[rev-vdW-DF2] α-cristobalite SiO₂(101) with a single-silanol density of 4.9 nm⁻², band of the bend of OH bonded to Hf and Si (one mode per cell) at the reacting site before the step O-HfBr3* + H2S → O-HfBr2(SH)* + HBr (earlier: HfBr4 binds at O-H and loses Br as HBr), 1.6 nm² cell (remark: not checked against measurements): infrared intensity (per cell, field normal to the surface) = 82 km/mol